DFT results

compound & system & functional & remark & result \\
\hline
reaction Co(acac)3* → Co(CH3C(O)CHC(CH2)O)(acac)2* + H* on Co/Si-terminated CoSi(100) & acac: acetylacetonate & RPBE//rev-vdW-DF2 & this method puts whole depositions too far uphill & reaction energy for separately adsorbed reactants and products -0.15 eV \\
porous organosilicate glass (SiCOH) with a CH3:Si ratio of 2:3 (Si$_{27}$C$_{18}$O$_{45}$H$_{54}$ model) & reaction Si-O + H2O → Si-OH + H-O of one molecule with one Si-O bond, lowest value found among bonds of this type & r²SCAN+rVV10 & this method missed its lab check on reaction energies; the glass is a bond-switching model & overall reaction energy from the free gas molecule and guest-free glass to the product (negative if downhill) -0.37 eV \\
O-transfer step from adsorbed HCOO to the Ir(111) surface, HCOO* → HCO* + O* & - & rev-vdW-DF2 & not checked against measurements & reaction energy for separately adsorbed reactants and products 0.47 eV \\
Si$_{0.5}$Ge$_{0.5}$(100)-(2×1) slab with one H adsorbed on each atom of the surface dimers & reaction Ge-H* + SiH2Cl2 → Ge-SiH2Cl* + HCl, 1.22 nm² of surface per supercell & optB88-vdW//r²SCAN+rVV10 & not checked against measurements; one random arrangement of the alloy & reaction energy from the separated reactants to the adsorbed products 0.21 eV; net reaction energy with reactants and products at infinite separation 0.42 eV; desorption energy of the gaseous by-product 0.20 eV \\
bare SrO-terminated tetragonal SrTiO$_3$(001) & etch step *Sr + *OH + HBr(g) → *Sr-Br + H2O(g) (HBr turning OH into H2O, with its Br going to Sr; once the site has reacted with 1 HBr), periodic surface cell, 1.21 nm² in area & r²SCAN+rVV10 & not checked against measurements; other bonds change too & lowest reaction energy found among the sites, separated reactants to separated products -1.05 eV \\
reaction cyclo[CH2CH2CH2CHCHCH]* → chd* + H* on Si-terminated C49-TiSi2(021) (axes a < c < b) & chd: 1,3-cyclohexadiene & optB88-vdW//rev-vdW-DF2 & not checked against measurements; the surface itself rearranges & reaction energy for separately adsorbed reactants and products 0.18 eV \\
amorphous silicon oxycarbide with 9% C and no H (modelled as Si42C10O64) & reaction Si-O + H2 → Si-H + H-O of one molecule with one Si-O bond, lowest found in a search over such bonds & PBE0-D3(BJ) on r²SCAN+rVV10 geometries & the same calculation in r2SCAN+rVV10 missed its lab check on reaction energies; the glass is a bond-switching model & overall reaction energy from the free gas molecule and guest-free glass to the product (negative if downhill) -0.67 eV \\
reaction Sc(Cp)* → Sc* + (Cp)* on Al/Sc-terminated Al3Sc(111) & - & RPBE//rev-vdW-DF2 & this method puts whole depositions too far uphill & reaction energy for separately adsorbed reactants and products 1.56 eV \\
reaction HF* → F* + H* on Si-terminated tetragonal MoSi2(112) precovered with 14.5 F per nm² & slab area 1.24 × 10⁻¹⁴ cm² per cell & RPBE//rev-vdW-DF2 & not checked against measurements; the surface itself rearranges; an adsorbed state may be short-lived; the layer has a lower arrangement that the search missed; may include a further rebuilding of the surface & reaction energy for separately adsorbed reactants and products -0.68 eV \\
Ru(0001) + 6.0 Cl nm⁻² (terrace) & etch step *RuCl3 + *Cl → RuCl4(g) (the Ru is an adatom, and takes Cl from the terrace), periodic surface cell, 1.01 nm² in area & r²SCAN+rVV10 & not checked against measurements & ΔE$_{rxn}$ (to adsorbed products) -0.48 eV \\
reaction Pt(MeCp)* → Pt(cyclo[C(CH2)CHCHCHCH])* + H* on Si-terminated PtSi(011) (axes b < a < c) & - & optB88-vdW//rev-vdW-DF2 & this method puts whole depositions too far uphill & reaction energy for separately adsorbed reactants and products -0.83 eV \\
clean TiN(100) surface & reaction EtSH → SEt* + H* (by S-H scission, on the surface's metal atoms; EtSH = ethanethiol), 1.16 nm² of surface per supercell & optB88-vdW//r²SCAN+rVV10 & not checked against measurements & reaction energy from the separated reactants to the adsorbed products -1.13 eV \\
amorphous Si3N4 with 4.3 NH2 and 4.3 NH per nm² & reaction C2H3O2* + H* → AcOH at a full inhibitor layer of acetic acid (bound by AcOH + NH2* → C2H3O2* + NH3; 4.3 per nm²), 1.16 nm² cell & r²SCAN+rVV10 & this method missed its lab check on layers' densities and losses; its edge-sharing tetrahedra may be unusually reactive; one patch of a glass that a learned potential made; the slab has a lower form & E$_{rxn}$, adsorbed final state 1.95 eV; reaction energy ΔE, products fully separated 4.13 eV; desorption energy of the gaseous by-product 2.18 eV \\
breakdown of CHCHC(CHC)CHC already adsorbed on nickel (111) into CCHCCHC* and C$_2$H$_2$* & - & optB88-vdW//rev-vdW-DF2 & not checked against measurements & reaction energy for separately adsorbed reactants and products -0.01 eV \\
non-crystalline Al$_2$O$_3$ with 7.2 surface OH groups per square nanometer & reaction [C2H5O]* + Ru(EtCp)2 → EtCp* + [C2H5O]Ru(EtCp) (Ru(EtCp)2 = bis(ethylcyclopentadienyl)ruthenium) at a full inhibitor layer of ethanol (bound by EtOH + OH* → C2H5O* + H2O; 5.4 per nm²), less one molecule per cell,, 1.11 nm² of surface per supercell & optB88-vdW//r²SCAN+rVV10 & not checked against measurements; one patch of a glass that a learned potential made; the slab has a lower form & net reaction energy with reactants and products at infinite separation 3.44 eV \\
non-crystalline InGaZnO$_4$ with 6.9 surface OH per nm² & reaction O-H* + O-SiHCl2* → (O)2SiHCl* + HCl (later ligand exchange; following O-H* + SiHCl3 → O-SiHCl2* + HCl; the grafted Si is bonded to one O of the surface), slab model with a 1.16 nm² lateral cell & ωB97M-V//r²SCAN+rVV10 & not checked against measurements; may be largely strain; one patch of a glass that a learned potential made & E$_{rxn}$ to fully separated products 0.24 eV; reaction energy with products still adsorbed -0.16 eV; desorption energy of the gaseous product 0.40 eV \\
the reaction CCHCHC* → CHCHC* + C* on Al-terminated θ-CuAl2(001) & - & rev-vdW-DF2 & not checked against measurements & reaction energy for separately adsorbed reactants and products 0.25 eV \\
breakdown of CH$_2$OH already adsorbed on molybdenum (111) into CH$_2$* and OH* & - & rev-vdW-DF2 & not checked against measurements & reaction energy for separately adsorbed reactants and products -1.27 eV \\
bare amorphous HfO2 & reaction [C6H5N]H* + MoCl5 → [C6H5N]MoCl4* + HCl at a full inhibitor layer of aniline (bound by aniline → C6H6N* + H*; 1.7 per nm²), less one molecule per cell,, 1.19 nm² cell & HSE06-D3(BJ)//r²SCAN+rVV10 & not checked against measurements; one patch of a glass that a learned potential made; other bonds change too; the reference layer relaxed to a lower form & reaction energy from the separated reactants to the adsorbed products -3.59 eV; net reaction energy with reactants and products at infinite separation -2.52 eV \\
reaction (Cp)* → cyclo[CCHCHCHCH]* + H* on Rh(111) precovered with 9.9 O per nm² & slab area 1.01 × 10⁻¹⁴ cm² per cell & optB88-vdW//rev-vdW-DF2 & not checked against measurements; the layer rearranges into a higher form than its reference, and a lower one may exist; the search may have missed a lower arrangement of the layer & reaction energy for separately adsorbed reactants and products 1.26 eV \\
Si(111) with a full layer of H, one on each top Si atom & etch step (*Si)3SiF + HF(g) + H2O(g) → (*Si)2SiF2 + *SiH + H2O(g) (HF breaking the Si-Si back bond, with H2O as the proton's relay), periodic surface cell, 1.15 nm² in area & ωB97M-V//r²SCAN+rVV10 & not checked against measurements; other bonds change too & reaction energy ΔE = E(separated products) − E(separated reactants) -0.65 eV; reaction energy from the separated reactants to the adsorbed products, before desorption -0.85 eV; product desorption energy 0.20 eV \\
SiH$_3$Br* → SiH$_3$* + Br* on the Si-terminated Mo$_5$Si$_3$(110) surface & - & optB88-vdW//rev-vdW-DF2 & not checked against measurements & reaction energy for separately adsorbed reactants and products -1.09 eV \\
SiClF$_2$* -> SiF$_2$* + Cl* on RhSi(011) with the MnP structure, Si-terminated, in the b < a < c setting & - & RPBE//rev-vdW-DF2 & not checked against measurements & reaction energy for separately adsorbed reactants and products -0.52 eV \\
SiH$_2$OH* → SiHOH* + H* on the Si-terminated Mo$_3$Si(110) surface & - & rev-vdW-DF2 & not checked against measurements & reaction energy for separately adsorbed reactants and products 0.09 eV \\
CH$_3$N(CH$_2$)CH$_2$CH(CH$_3$)O_ad → CH$_3$CH(O)CH$_2$N(CH$_2$)CH$_2$_ad + H_ad on δ-Ni$_2$Si (100) (Ni-terminated, axes b < a < c) & - & r²SCAN+rVV10//rev-vdW-DF2 & not checked against measurements & reaction energy for separately adsorbed reactants and products 0.19 eV \\
reaction Mo((CH3)3CN)2(N(CH3)2)2(NH)* → Mo((CH3)3CN)2(N(CH3)2)2* + NH* on Mo/N-terminated β-Mo2N(001) & - & RPBE//rev-vdW-DF2 & this method puts whole depositions too far uphill & reaction energy for separately adsorbed reactants and products -0.74 eV \\
adsorbate-free InP(110) & reaction Al (adatom) + In (top layer) → Al (top layer) + In (adatom) (an adatom's exchange into the top layer), slab model with a 1.47 nm² lateral cell & RPBE//r²SCAN+rVV10 & not checked against measurements & reaction energy -0.98 eV; reaction energy to the product, at the best site found -1.06 eV \\
amorphous-phase Zr$_2$Al$_2$O$_7$ & reaction Zr-O + HF → Zr-F + H-O of one molecule with one Zr-O bond, site: one bond selected for low TS energy, length: 2.03 Å, attacked Zr neighbours: 7 O, leaving O neighbours: 1 Al + 2 Zr, angles to the bond at O: 104°, 129° & r²SCAN+rVV10 & this method missed its lab check on reaction energies; a learned potential made the glass; other bonds change too; the search is unsure in glasses with a metal; the molecule falls apart with no barrier; the attacked bond doesn't fully break & overall reaction energy from the free gas molecule and guest-free glass to the product (negative if downhill) -0.88 eV \\
non-crystalline SiO$_2$ with 4.1 surface OH groups per square nanometer & reaction O-H* + MoCp2H2 → O-MoH(C5H5)2* + H2 (MoCp2H2 = bis(cyclopentadienyl)dihydridomolybdenum) at a full inhibitor layer of (dimethylamino)trimethylsilane (bound by SiMe3(NMe2) + H* → SiC3H9* + C2H7N; 2.8 per nm²), 1.45 nm² of surface per supercell & ωB97M-V//r²SCAN+rVV10 & not checked against measurements; one patch of a glass that a learned potential made; the slab has a lower form & reaction energy from the separated reactants to the adsorbed products 1.46 eV; net reaction energy with reactants and products at infinite separation 1.32 eV \\
Al–ligand bond cleavage in adsorbed Al(CH$_3$CH(CH$_2$)CH$_3$)3Br yielding surface-bound Al(CH$_3$CH(CH$_2$)CH$_3$)2Br and CH$_3$CH(CH$_2$)CH$_3$ fragments on Al-terminated Al$_3$Ta(110) & - & RPBE//rev-vdW-DF2 & this method puts whole depositions too far uphill & reaction energy for separately adsorbed reactants and products -0.26 eV \\
amorphous MoO$_3$ with 4.1 × 10¹⁴ OH/cm² (model of Mo native oxide) & reaction C2H5O* → C2H4 + OH* at a full inhibitor layer of ethanol (bound by EtOH + OH* → C2H5O* + H2O; 3.4 per nm²), 1.46 nm² of surface per supercell & rev-vdW-DF2//r²SCAN+rVV10 & r2SCAN+rVV10 missed its lab check on layers' densities and losses; one patch of a glass that a learned potential made & reaction energy ΔE, products fully separated 0.95 eV \\
clean Cu(111) & reaction Hf(OtBu)4 → C16H35HfO4* + H* (by C-H scission; Hf(OtBu)4 = tetrakis(tert-butoxo)hafnium) at a full inhibitor layer of butanethiol (bound by BuSH → C4H9S* + ½ H2; 6.1 per nm²), less one molecule per cell,, 1.48 nm² of surface per supercell & optB88-vdW//r²SCAN+rVV10 & not checked against measurements; a surface atom is drawn up, over an unknown barrier & reaction energy from the separated reactants to the adsorbed products 0.59 eV \\